Simulation summary

- InB₃N₂As₂ (#160): LAK density of states within about 0.2 eV of the Fermi energy 0.068 states/eV per atom